Q: What does r2SCAN+rVV10 give for a Mn dopant on a Ta site in Ta2GaC MAX phase (1 in 16)?
A: The energy of substitution is 1.10 eV.